Compound	Space group	System	Method	Remark	Result
FeLiCsS₂	Cmme, orthorhombic	bromine replacing sulfur, 1 in every 12 substituted	DFT (LDA)	doubtful: it includes the strain energy of another functional's geometry	substitution energy 0.50 eV
Ga₂Mg₃Si₃N₈	P4̄, tetragonal	-	hybrid DFT (HSE06)	-	calculated widest gap near the Fermi level 4.211 eV; calculated gap between filled and empty levels 4.211 eV
Pd3In	Pm-3m	-	DFT (PBEsol)	-	Poisson's ratio (Hill average) 0.376; longitudinal speed of sound in a polycrystal 4.524 km/s; transverse speed of sound in a polycrystal 2.020 km/s; elastic Debye temperature 271.2 K
Mg4Sn3	Immm	(100) surface, 6.5 Å film	DFT (r2SCAN)	-	calculated band gap 0.00 eV
CuBiO3	-	(001) film, about 13 Å thick (on the ordered crystal's own axes), with P for the outermost Bi	DFT (PBEsol)	doubtful: the gap is so narrow that the bands may be crossed or inverted	calculated band gap 0.13 eV
AlGaTi₄N₂	P6̄m2, hexagonal	-	DFT (r2SCAN)	-	density of states within about 0.2 eV of the Fermi level 0.426 states/eV per atom
Ir₄ZrMg₃	P4/mmm, tetragonal	platinum replacing iridium, 1 in every 16 substituted	hybrid DFT (HSE06)	-	density of states within about 0.4 eV of the Fermi level 0.260 states/eV per atom
TiCsO₆I	P312, trigonal	neutral cesium self-interstitial, 27-atom supercell, referenced to the pure elements	hybrid DFT (HSE06)	doubtful: it includes the strain energy of another functional's geometry	formation energy -0.64 eV